Calculated properties

* alpha-quartz GeO2 (space group P3121), Al on Ge's site next to Si on Ge's site, charge 0, spin 1/2, about C1 symmetry, nucleus: Al with 4 O at 1.70 to 1.87 Å, part of the defect, 1.87 Å from the atom with the most spin: DD-PBE0 on HSE06 geometries (remark: HSE06, which gave the structure, may spread the hole too far; the isotropic part lacks core polarization) isotropic ²⁷Al HFCC -22.1 MHz, ²⁷Al anisotropic hyperfine constant b (A∥ = a + 2b) 1.12 MHz
* gaseous Ni(CO)(PF3), name: carbonyl(trifluorophosphine)nickel: G0W0@ωB97X-D3(BJ)//ωB97X-D3(BJ) (remark: not checked against measurements) ionization energy of occupied level 7, counted from the highest, degenerate levels grouped 15.6 eV, ionization energy of occupied level 8, counted from the highest, degenerate levels grouped 15.8 eV, ionization energy of occupied level 9, counted from the highest, degenerate levels grouped 16.1 eV, ionization energy of occupied level 10, counted from the highest, degenerate levels grouped 16.2 eV, ionization energy of occupied level 11, counted from the highest, degenerate levels grouped 17.4 eV, ionization energy of occupied level 12, counted from the highest, degenerate levels grouped 18.6 eV
* reactant complex of the gas-phase protolysis Ru(Me-amd)2(CO)2 + HN(CH3)2 → Ru(N(CH3)2)(Me-amd)(CO)2 + HMe-amd, singlet; HMe-amd: N,N'-dimethylacetamidine, Me-amd: N,N'-dimethylacetamidinate: ωB97X-D3(BJ) distance between the Ru and N atoms whose bond is broken in the reaction 2.09 angstrom, Mayer bond index of the Ru-N bond that the reaction cleaves 0.55, distance between the H and N atoms whose bond is broken in the reaction 1.04 angstrom, Mayer bond index of the H-N bond that the reaction cleaves 0.87, Ru–N separation for the bond created by the reaction 2.18 angstrom, Ru–N Mayer BO (bond made in the reaction) 0.40
* a-In-Zn-O (cation ratio In:Zn = 1:2), metal with a share of the trapped electrons at an O vacancy holding one H (charge -1; with two electrons trapped on metals): r2SCAN (remark: such values missed their lab check; a learned potential made the glass; most sites may ionize in a larger cell; some sites include a lasting rearrangement of the glass; most sites are probably less stable than at charge +1) arithmetic mean of the unsigned ⁶⁷Zn quadrupole couplings C_Q (eQV_zz/h) at 19 such zinc sites 21.7 MHz, lower end of the range of ⁶⁷Zn C_Q magnitudes across 19 sites occupied by zinc 7.4 MHz, largest absolute ⁶⁷Zn NQCC (C_Q) of 19 sites with Zn in that position 45.8 MHz, SD (1σ) of abs(C_Q) for ⁶⁷Zn over 19 Zn sites 12.4 MHz, size of the quadrupole coupling C_Q of ⁶⁷Zn, mean over the 4 sites where it's bonded to 2 O 42.2 MHz, size of the quadrupole coupling C_Q of ⁶⁷Zn, mean over the 15 sites where it's bonded to 3 O 16.2 MHz
* HfZrO4 (space group Pc), Y on Hf's site, polar orthorhombic phase, Hf and Zr in alternate (001) planes, charge 0, spin 1/2, about C1 symmetry, nucleus: Hf with 7 O at 2.02 to 2.22 Å, 2.21 Å from the atom with the most spin: HSE06 (remark: a lower, rearranged state exists; the defect's images may have set the spin's place) net unpaired spin inside the atomic Voronoi polyhedron -0.018 electrons, s contribution to the site's PAW-sphere spin magnetisation -0.001 electrons, p-orbital spin population in the atom's PAW sphere -0.001 electrons, d contribution to the site's PAW-sphere spin magnetisation -0.018 electrons
* normal As–As bond plus 2 extra F atoms near the interface of Al2O3 with As-terminated In0.5Ga0.5As(001), 1.2 Å into the In0.5Ga0.5As from interface 1, the upper As-terminated (001) face of In0.5Ga0.5As against Al2O3: r2SCAN (remark: one site in one model; a metastable level in HSE06; the passivant doesn't stay bonded at the defect; the defect moves or rebonds away from this site; includes a wider rearrangement of the stack; the same calculation in HSE06 missed its lab check) thermodynamic charge-state transition energy (-1/-2) from the valence band top of In0.5Ga0.5As 0.17 eV
* clean AlN(10-10), reaction AsH3(g) → AsH2* + H* (dissociative adsorption; AsH2 goes to the Al atom and H to the N atom) at two top atoms that face each other across a trough (bare Al and bare N), 1.23 nm² cell: r²SCAN+rVV10 TS bond length of the new As-Al bond 2.55 angstrom, TS bond length of the new H-N bond 1.78 angstrom, TS bond length of the scissile As-H bond 1.57 angstrom, lower bound on the imaginary frequency of the transition state 522 1/cm
* c-C(CO)CHCHCHCH/Ir(100): rev-vdW-DF2 (remark: this method missed its lab check on binding energies) adsorption Gibbs free energy ΔG_ads(T, p) at T = 200 °C and p = 10 Pa, harmonic approximation -2.64 eV, adsorption Gibbs free energy ΔG_ads(T, p) at T = 300 °C and p = 10 Pa, harmonic approximation -2.34 eV, adsorption Gibbs free energy ΔG_ads(T, p) at T = 400 °C and p = 10 Pa, harmonic approximation -2.05 eV
* hydroxylated α-cristobalite SiO2(101) (single silanols, 4.9 OH/nm²), band of the Si-O stretch of OH bonded to Si (mixed with the bend of OH bonded to Si; motion of the slab's own bonds; the lower in wavenumber of 2 such; one mode per cell) at the reacting site before the step O-MoCl4* + N2H4 → O-MoCl3(NHNH2)* + HCl (earlier: MoCl5 binds at O-H and loses Cl as HCl), 1.6 nm² cell: r²SCAN+rVV10 (remark: such values missed their lab check in r2SCAN+rVV10) harmonic normal-mode frequency 912 1/cm
* C-type Y2O3, Zr_Y–O_i complex, charge 0, spin 1/2, on the Y site with 6 O at a mean 2.28 Å, about C1 symmetry, nucleus: Y with 6 O at 2.25 to 2.30 Å, 4.15 Å from the atom with the most spin: PBEsol on HSE06 geometries (remark: this charge is never the stable one) net unpaired spin inside the atomic Voronoi polyhedron 0.006 electrons
* wurtzite Al0.67Sc0.33N(0001) thin-film capacitor with its top and bottom Pt(111) electrodes shorted together, 8 cation planes thick, ordered alloy with zigzag chains of the rarer cation, fcc Pt strained to fit the film, abrupt single-domain model, with Ti in place of the metal of the electrode's first plane at its top interface, polarized away from the top interface, at the interface that the polarization points toward: r²SCAN+rVV10 (remark: not checked against measurements; an electrode reconstructed) number of contacts from film Al to electrode Pt, normalized by interface area 7.2 per nm², shortest Al(film)–Pt(electrode) distance 2.50 angstrom, average Al(film)–Pt(electrode) contact distance 2.52 angstrom, number of contacts from film Sc to electrode Pt, normalized by interface area 14.5 per nm², shortest Sc(film)–Pt(electrode) distance 2.70 angstrom, average Sc(film)–Pt(electrode) contact distance 3.10 angstrom
* reaction [Fe(C3H4N2)(H2O)5]²⁺ + C3H4N2 ⇌ [Fe(C3H4N2)2(H2O)4]²⁺ + H2O in aqueous solution, ligand, in any protonation state: pyrazole: ωB97M-V/SMD//B3LYP-D4 with no outer waters (remark: this method missed its lab check; the method's mean absolute error on like measurements is 9.3 log units) log₁₀ K_bind (25 °C) -0.5, standard Gibbs free energy of reaction at 25 °C 2.8 kJ mol⁻¹
* amorphous In-Ga oxide (In:Ga = 1:5), In atom (bonded to 5 O; to 6 O without the defect; 3.42 Å from the defect) at an O vacancy (charge 0; the missing O was bonded to 1 In and 2 Ga; nearest metals In at 1.4 Å, Ga at 1.5 Å, Ga at 2.5 Å, In at 3.4 Å and Ga at 3.6 Å): HSE06 on r²SCAN geometries (remark: such values missed their lab check, which had only other elements; a learned potential made the glass) QCC C_Q for In-115 191 MHz
* Pmc21 MgZnO2 doped with 2.6×10^21 cm^-3 Nb on Zn sites (12.5% substitution), ordered alloy, periodic array of neutral dopants, at the undoped r2SCAN lattice, site symmetry m, no spin-orbit coupling: HSE06 on r²SCAN geometries (remark: not checked against measurements; the host is distorted throughout the cell; another form is close in energy, and other methods may prefer it) average energy of the next-to-lowest majority-spin Nb d band within the conduction band, from the valence band edge 6.51 eV, second-lowest majority-spin Nb d conduction-band level bottom above the VBM 6.34 eV, maximum energy of the second-lowest majority-spin Nb d level within the conduction band above the VBM 6.79 eV, occupancy of the second-lowest spin-majority Nb d band inside the conduction band 0.0 %, second-lowest majority-spin Nb d conduction-band level weight on Nb 63 %
* F2 on the bare copper (100) surface, coverage 0.99 per nm², reacted: split into 2 × F (on Cu), 1 F-F bond opened: RPBE shortest bond length between an F atom of the adsorbate and an Cu atom of the surface 2.00 angstrom
* beta-Ga2O3 (space group C2/m), Hf on Ga's site next to a vacancy of Ga, on the Ga site with 4 O neighbours at a mean 1.84 Å and the Ga site with 4 O neighbours at a mean 1.84 Å, net spin 1 μB at charge -1 and 0 μB at charge -2, in a metastable form at charge -1: r2SCAN (remark: it has rearranged away from the named sites; one charge is never the lowest (negative U)) mass-weighted displacement ΔQ between charge states -1 and -2 2.35 amu^½ Å, largest single-atom relaxation between charge states -1 and -2 0.12 angstrom
* a-Ga-Zn-O (cation ratio Ga:Zn = 1:1), Ga atom (bonded to 4 O; 2.40 Å from the defect) at interstitial H (charge +1; as a hydroxyl; nearest metals Ga at 2.4 Å, Zn at 2.6 Å, Zn at 2.9 Å, Ga at 3.2 Å and Zn at 3.2 Å): r2SCAN (remark: such values missed their lab check; a learned potential made the glass; includes a lasting rearrangement of the glass) quadrupole interaction constant C_Q of the ⁷¹Ga nucleus -16.2 MHz, asymmetry parameter η of the electric field gradient tensor 0.27
* an extra Mo atom in amorphous As2Se3, charge +3, mean over cells' lowest sites: r2SCAN (remark: this method missed its lab check; a learned potential made the glass; the guest binds to a flaw of the glass in some cells) distance between Mo and the closest atom 2.41 angstrom
* amorphous In2O3, O atom (bonded to 3 In; 3.46 Å from the defect) at two interstitial H from a split H2 (charge 0; as one H on metal and a hydroxyl; the metals nearest to either H are In at 1.7 Å, In at 2.7 Å, In at 2.8 Å, In at 2.9 Å and In at 3.2 Å): r2SCAN (remark: not checked against measurements; a learned potential made the glass; includes a lasting rearrangement of the glass; with the core hole its sign may differ) O 1s binding energy shift in the initial-state approximation, relative to the O mean in the pristine film 0.12 eV, initial-state chemical shift of the O 1s XPS binding energy from the same atom's defect-free value -0.13 eV
* atomic H adsorbate on Si-terminated t-WSi2(112) with 9.6 preadsorbed Si/nm², 1.24 nm² cell: RPBE//rev-vdW-DF2 (remark: the same calculation in rev-vdW-DF2 missed its lab check on clean surfaces; the surface itself rearranges) reaction energy of formation from gaseous H2 -0.40 eV, shift in adsorption energy vs. the clean surface (positive if weaker) 0.12 eV
* a single Pt adatom on bare InAs(110): r²SCAN+rVV10 (remark: this method missed its lab check on metal adatoms; one such structure, met by chance) adsorption energy from the isolated gas-phase atom, surface-incorporated or rearranged configuration -5.214 eV
* vacancy on a Mo site near the interface of amorphous HfO2 on monolayer MoS2, 3.0 Å into the monolayer MoS2 from interface 1, at a site bonded to 6 S, Fermi level at the VBM of monolayer MoS2, against bcc Mo: HSE06+D3(BJ) (remark: one site in one model; the carrier is trapped on other atoms nearby; a hybrid's energy for a metal is a doubtful reference; not checked against measurements) ΔEf, charge state -1 8.85 eV
* monoclinic ZrO2 (space group P21/c), Ca on Zr's site next to F on O's site, charge 0, spin 1/2, on the O site with 3 Zr at a mean 2.09 Å, about C1 symmetry, nucleus: F with 2 Zr at 2.11 to 2.25 Å and 1 Ca at 2.23 Å, part of the defect, 2.95 Å from the atom with the most spin: HSE06 (remark: this charge is never the stable one; in a test radical the isotropic part was over 25% off the all-electron value) ¹⁹F hyperfine A-tensor eigenvalue with the smallest absolute value -3.06 MHz, ¹⁹F hyperfine A-tensor eigenvalue with the second-largest absolute value -3.24 MHz, largest-magnitude ¹⁹F HFC tensor principal component 5.60 MHz, core-electron contribution A1c to the ¹⁹F Fermi contact term -0.62 MHz
* gas-phase dissociative ionization e⁻ + TePhCl → TeCl⁺ + Ph + 2 e⁻: PBE0-D3(BJ)//ωB97X-D3(BJ) (remark: not checked against measurements) 0 K thermochemical limit for the reaction 11.50 eV